Simulation summary

V3NbO8 (P2/m, no. 10); PET-OMat-S (machine-learned potential); lowest Γ-point phonon frequency excluding acoustic modes (imaginary reported as negative): -106.8 cm⁻¹
In2AlSb2As (P3m1), +2.4% biaxial strain in the (0001) plane; r2SCAN; lowest Γ-point phonon frequency excluding acoustic modes (imaginary reported as negative): 34.60 cm⁻¹